Computed values

| crystal | space group | method | volume [Å³/atom] |
|---|---|---|---|
| SnZnAu₂SeTe₃ | Cm | MACE-MPA-0 (machine-learned potential) | 31.3 |